{"formula": "bond-breaking step MoF₆* → MoF₅* + F* on fluorine-precovered molybdenum (110), 10.7 F nm⁻²", "case": "periodic surface cell of 1.12 square nanometres", "xc": "rev-vdW-DF2", "remark": "this method missed its lab check on clean surfaces' barriers; the layer has a lower arrangement that the search missed; the layer rearranges into a higher form than its reference, and a lower one may exist; any barrier to entering the layer is left out; DFT didn't follow the whole path", "transition-state energy referenced to the vapor-phase reactant [eV]": -1.40}
{"formula": "the reaction Ru(acac)2(CO)2* → Ru(acac)2(CO)* + CO* on Ru(0001) precovered with 5.0 H per nm²", "case": "1.59 nm² cell, acac: acetylacetonate", "xc": "RPBE//rev-vdW-DF2", "remark": "the search may have missed a lower arrangement of the layer; any barrier to entering the layer is left out", "transition-state energy referenced to the vapor-phase reactant [eV]": 0.78}